DFT-PBE run on Cd4TeSe3 in P-43m finished: enthalpy of mixing ΔH_mix from the F-43m end members CdTe and CdSe = 10.85 meV per atom